PBEsol run on Ti₅Co₄Pd [P4/mmm], neutral V_Ti (site 3 of 3), 40-atom cell finished: density of states within about 0.4 eV of the Fermi energy = 1.108 states/eV per atom, DOS spin polarization near E_F = 11.40 %, largest on-site spin moment = 0.719 μB
r2SCAN+D3(BJ)-ATM run on Mo3Ir [Pm-3n], Hf substituting for Mo, 8.33% Hf (remark: doubtful) finished: density of states within about 0.4 eV of the Fermi energy = 1.037 states/eV per atom
r2SCAN+SOC run on TiPt₁₂Sn₃ [P4/mmm], Ga_Sn (site 1 of 2), 1 in 6 finished: density of states within about 0.4 eV of the Fermi energy = 0.358 states/eV per atom
HSE06 run on AlB2-type VB₂ [P6/mmm], Te_B, 2.08% Te finished: density of states within about 0.4 eV of the Fermi energy = 0.310 states/eV per atom
PBEsol run on ordered Ta₀.₅Nb₀.₅C [R3m], neutral V_C (site 1 of 2), 28-atom cell finished: density of states within about 0.4 eV of the Fermi energy = 0.259 states/eV per atom
HSE06 run on RhCr₃S₆ [R3̄] finished: density of states within about 0.4 eV of the Fermi energy = 0.002 states/eV per atom, largest on-site spin moment = 2.901 μB
HISS run on L12 Ni3Sn [Pm-3m], Ag substituting for Ni, 1 in 24 finished: density of states within about 0.4 eV of the Fermi energy = 0.279 states/eV per atom
r2SCAN+rVV10 run on VNi3Se4 [P-43m] finished: density of states within about 0.4 eV of the Fermi energy = 0.857 states/eV per atom
PBEsol run on Pd₂NiZn [Fm3̄m], neutral Ni_Pd, 32-atom cell (remark: doubtful: the average over energy may be far from the value at the Fermi level itself, and can even change the other way) finished: density of states within about 0.4 eV of the Fermi energy = 1.285 states/eV per atom, DOS spin polarization near E_F = -43.77 %
LDA (VWN) run on AlB2-type YB₂ [P6/mmm] finished: density of states within about 0.4 eV of the Fermi energy = 0.353 states/eV per atom
GFN1-xTB (tight binding) run on Nb₂MoReS₈ [Imm2] finished: density of states within about 0.4 eV of the Fermi energy = 0.652 states/eV per atom
r2SCAN+D3(BJ) run on TaSn₂S₃Se₃ [P3m1], Br_Se (site 1 of 3), 16.7% Br finished: density of states within about 0.4 eV of the Fermi energy = 0.315 states/eV per atom